W2Re4CN [P-6m2] by PBEsol => net magnetization 0.0 Bohr magnetons per atom
Mo10Re3Al [P4/mmm] by r2SCAN => net magnetization 0.0 Bohr magnetons per atom